r2SCAN+rVV10 run on orthorhombic YNiGa (Pnma) finished: formation enthalpy = -0.66 eV atom⁻¹
r2SCAN+rVV10 run on trigonal Li₂Ca₃Zn₂P₄ (P-3m1) finished: formation enthalpy = -1.01 eV atom⁻¹
r²SCAN run on monoclinic Ca₂Cu₃Si₅ (Pm) finished: formation enthalpy = -0.34 eV atom⁻¹
HSE06 run on orthorhombic Ag₂SnSeS₂ (Cmc2₁) finished: formation enthalpy = -0.33 eV atom⁻¹
HSEsol run on triclinic Li₇NbO₆ (P1) finished: formation enthalpy = -2.28 eV atom⁻¹
r²SCAN run on Sr2LaCu4O8 (Cmmm) finished: formation enthalpy = -1.88 eV atom⁻¹
r²SCAN run on rhombohedral Zr₄BN₃ (R-3m) finished: formation enthalpy = -1.60 eV atom⁻¹
r²SCAN run on monoclinic Ga₂TiO₅ (P2₁/c), no spin finished: formation enthalpy = -2.40 eV atom⁻¹
HSE06 run on Sr₂ZnGe₂O₇ melilite finished: formation enthalpy = -2.27 eV atom⁻¹
HSE06 run on Tb2TeS2 (Immm) finished: formation enthalpy = -2.11 eV atom⁻¹
r²SCAN run on Pb5Zr2Ti3O15 (Cmm2) finished: formation enthalpy = -2.61 eV atom⁻¹
r²SCAN run on tetragonal Sc₃S₄ (I4/mmm) finished: formation enthalpy = -2.17 eV atom⁻¹